First-principles data

Q: What does DFT-PBEsol give for Sr3CdGe4Si (space group Cm)?
A: The average bond length from Sr to its 6 closest atoms is 3.247 Å.